Computed values

Formula	Symmetry	Case	Theory	Remark	Result
SrAu4Ag	F-43m	-	revTPSS	doubtful	DOS within ~0.2 eV of EF 0.402 states/eV per atom
NbMoPd	P4/nmm	+1% biaxial strain in the (001) plane	r²SCAN	-	DOS within ~0.2 eV of EF 0.644 states/eV per atom; total energy per atom referenced to zero strain 3.397 meV/atom; half-trace of the in-plane stress tensor (compression negative) 3.320 GPa
MoSe2	#166	-	LDA	-	DOS within ~0.2 eV of EF 0.287 states/eV per atom; average Fermi velocity 3.852 10⁵ m/s
AsMo	#187	uniaxial [0001] strain of -3%	r²SCAN	-	DOS within ~0.2 eV of EF 0.496 states/eV per atom; average Fermi velocity 5.028 10⁵ m/s; isotropically averaged Drude plasma energy 4.867 eV; Drude ħω_p (ab-plane component) 4.670 eV; ωp ∥ c 5.240 eV; ⟨ρλ⟩ (orientational average) 12.20 10⁻¹⁶ Ω m²
Au2InY2	#65	-	GGA-PBEsol	-	DOS within ~0.2 eV of EF 0.639 states/eV per atom; Hill shear modulus 32.49 GPa; E_VRH 85.73 GPa; Poisson's ratio from the Hill-averaged bulk and shear moduli 0.319; longitudinal wave speed cL in a polycrystal 3.504 km/s; polycrystalline transverse sound velocity 1.805 km/s
Cr3FeMo2	#166	-	LDA	-	DOS within ~0.2 eV of EF 1.415 states/eV per atom
Pb5Si2Sn	#82	-	GGA-PBEsol	-	DOS within ~0.2 eV of EF 0.176 states/eV per atom
Zr4AuGaN2	P-6m2	-	r2SCAN+SOC	-	DOS within ~0.2 eV of EF 0.399 states/eV per atom
CrGaRu2	#225	cell parameters taken from CrMn2Ga	GGA-PBEsol	-	DOS within ~0.2 eV of EF 0.728 states/eV per atom; average Fermi velocity 2.264 10⁵ m/s; spin polarization ratio near the Fermi energy 79.87 %; largest local spin magnetic moment μ_spin 1.102 μB
HfMoSi2C4	P3m1	-	r2SCAN+SOC	-	DOS within ~0.2 eV of EF 0.329 states/eV per atom
P4V	#12	-	HSE	-	DOS within ~0.2 eV of EF 0.258 states/eV per atom
IrSiY2	#38	-	r2SCAN+SOC	-	DOS within ~0.2 eV of EF 0.619 states/eV per atom; average Fermi velocity 3.156 10⁵ m/s
TaAu2Cu	P4/mmm	-	AM05	-	DOS within ~0.2 eV of EF 0.496 states/eV per atom; average Fermi velocity 6.813 10⁵ m/s
N3Nb5V	#8	-	r²SCAN	-	DOS within ~0.2 eV of EF 0.422 states/eV per atom
AlNb	#11	-	GGA-PBEsol	-	DOS within ~0.2 eV of EF 0.576 states/eV per atom; average Fermi velocity 3.888 10⁵ m/s; isotropically averaged Drude plasma energy 4.308 eV; ⟨ρλ⟩ (orientational average) 12.74 10⁻¹⁶ Ω m²
CoSn2	#140	uniaxially strained by +2.4% along [100], zero transverse strain	r²SCAN	-	DOS within ~0.2 eV of EF 0.451 states/eV per atom; total energy per atom referenced to zero strain 6.992 meV/atom; σ_uniaxial (tensile > 0) 5.034 GPa
RhTa	#11	-	SCAN+rVV10	-	DOS within ~0.2 eV of EF 0.607 states/eV per atom; average Fermi velocity 4.876 10⁵ m/s
GeTi	#63	-	LDA	-	DOS within ~0.2 eV of EF 0.517 states/eV per atom
Ge2Ru	#12	-	r2SCAN+SOC	doubtful: the average over energy may be far from the value at the Fermi level itself, and can even change the other way	DOS within ~0.2 eV of EF 0.179 states/eV per atom
MoNb2Zr	#123	-	GGA-PBEsol	-	DOS within ~0.2 eV of EF 1.184 states/eV per atom; average Fermi velocity 4.354 10⁵ m/s; Hill shear modulus 51.22 GPa; E_VRH 139.0 GPa; single-crystal elastic constant C11 285.9 GPa; single-crystal elastic constant C12 113.8 GPa
B3In2P5	#44	cell parameters taken from Ga2B3P5	GGA-PBEsol	-	DOS within ~0.2 eV of EF 0.074 states/eV per atom
PdTi2Zn	#139	-	HSE	-	DOS within ~0.2 eV of EF 0.876 states/eV per atom; average Fermi velocity 4.627 10⁵ m/s
CMgZr2	#160	cell parameters taken from MgTi2C	r2SCAN-L	-	DOS within ~0.2 eV of EF 0.742 states/eV per atom; average Fermi velocity 2.750 10⁵ m/s
AuCuDy2	#225	shear strain of +4.5% between the [110] and [001] directions	WC	-	DOS within ~0.2 eV of EF 8.224 states/eV per atom; average Fermi velocity 0.402 10⁵ m/s; spin polarization ratio near the Fermi energy -93.61 %; largest local spin magnetic moment μ_spin 4.700 μB
AgCaGa3	#119	-	r2SCAN+SOC	-	DOS within ~0.2 eV of EF 0.322 states/eV per atom
Al3AuZr2	#166	-	HISS	-	DOS within ~0.2 eV of EF 0.504 states/eV per atom
AlZr3	#187	-	r²SCAN	-	DOS within ~0.2 eV of EF 1.022 states/eV per atom; average Fermi velocity 3.125 10⁵ m/s; isotropically averaged Drude plasma energy 3.938 eV; Drude ħω_p (ab-plane component) 4.126 eV; ωp ∥ c 3.530 eV; ⟨ρλ⟩ (orientational average) 12.52 10⁻¹⁶ Ω m²
Al2Ir	#225	-	revTPSS	-	DOS within ~0.2 eV of EF 0.420 states/eV per atom; average Fermi velocity 8.486 10⁵ m/s
FeNbPt2	#123	cell parameters taken from NbZnPt2	LDA	-	DOS within ~0.2 eV of EF 0.797 states/eV per atom; average Fermi velocity 2.197 10⁵ m/s; spin polarization ratio near the Fermi energy -75.47 %; largest local spin magnetic moment μ_spin 1.364 μB
CaNiSe2	#63	-	r²SCAN	-	DOS within ~0.2 eV of EF 0.471 states/eV per atom
AlCuIrRu	#216	-	HSEsol	-	DOS within ~0.2 eV of EF 0.903 states/eV per atom; average Fermi velocity 4.282 10⁵ m/s
Ag3AuSc2	#99	-	AM05	-	DOS within ~0.2 eV of EF 0.402 states/eV per atom